Crystal & Method & E − E_initial [eV] \\
\hline
Si: silicon with 1 Pd and 2 H added, and 1 Si removed, in charge state −1, structure 0c2fb2 & PBEsol & -1.94 \\